Calculated properties

1. low-density amorphous InGaZnO4 (5.53 g/cm³), O atom (bonded to 2 Ga and 1 Zn; 2.95 Å from the defect) at interstitial H (charge -1; as H on metal; nearest metals Ga at 1.6 Å, Zn at 2.0 Å, Ga at 2.6 Å, Zn at 3.1 Å and In at 3.2 Å): LAK on r2SCAN geometries (remark: such values missed their lab check; a learned potential made the glass; usually not the lowest form at this charge; the sign means little, as η is near 1) ¹⁷O quadrupole coupling constant (C_Q) 4.05 MHz
2. amorphous SiO2 after drying, with exposed, strained Si and a free OH coverage of 1.4 per nm², reaction PH2(tBu) → PH2* + tBu* (opening one of the surface's Si-O bonds; PH2(tBu) = (tert-butyl)phosphine), 1.45 nm² cell, gas at 10 Pa: transition-state theory on rev-vdW-DF2//r2SCAN+rVV10 (remark: this method missed its lab check on sticking probabilities; one patch of a glass that a learned potential made; the slab has a lower form; with estimated vibrations) log10 k_fwd (k_fwd in s⁻¹, adsorbed reactant) at 250 °C -5.1
3. MoO2I2 + Si2H6 → MoO(SiH3O)(SiH3)I2 (addition, gas phase): ωB97X-D3(BJ) ΔS_rxn at 298 K and 1 bar -155.6 J/(mol K), ΔZPE of reaction 9.3 kJ mol⁻¹
4. pristine tungsten (100) surface, one impact of a neutral 25 eV He atom, incident along the normal, on a line that passes 1.46 Å from W at the top and 1.59 Å from W at the top, slab at 0 K: PBEsol molecular dynamics (remark: not checked against measurements; the slab relaxed to another structure in this functional; one trajectory, not a mean) final count N_broken of broken slab bonds 0.00
5. Cu(111) with a 1,5-cyclooctadiene adlayer, 0.9 nm² cell, cod: 1,5-cyclooctadiene: RPBE//rev-vdW-DF2 (remark: not checked against measurements) mean energy of adsorption per adsorbed species at 1.1 nm⁻² (more negative = stronger binding, zero = unbound) 0.46 eV, mean energy of adsorption per adsorbed species at 2.2 nm⁻² (more negative = stronger binding, zero = unbound) 0.53 eV
6. monoclinic HfO2 in P21/c, Si on Hf's site next to Sn on Hf's site, charge 0, atom: Sn with 6 O at 2.00 to 2.12 Å, part of the defect: r²SCAN ground-state Bader charge of Sn 2.55 e
7. amorphous In-Ga-Zn oxide (In:Ga:Zn = 3:1:1), O atom (bonded to 3 In and 1 Zn; 3.05 Å from the defect) at an O vacancy (charge 0; the missing O was bonded to 3 In and 1 Ga; nearest metals In at 1.7 Å, Ga at 1.7 Å, In at 2.6 Å, In at 2.8 Å and In at 3.5 Å): r²SCAN (remark: such values missed their lab check; a learned potential made the glass) ¹⁷O quadrupole coupling constant (C_Q) -2.17 MHz, electric field gradient asymmetry parameter 0.61
8. H-passivated Ge(100)-(2×1), each dimer atom bonded to one H, reaction Ge-H* + HfCl4 → Ge-HfCl3* + HCl (ligand exchange on a hydrogen-ended surface), 1.28 nm² cell: rev-vdW-DF2//r2SCAN+rVV10 (remark: not checked against measurements) forward reaction barrier from the adsorbed state 1.40 eV, transition-state energy relative to the separated reactants 0.94 eV, Eb,rev referenced to the adsorbed products 0.22 eV, maximum uphill energy along the full pathway through desorption, from any state to any later one 1.54 eV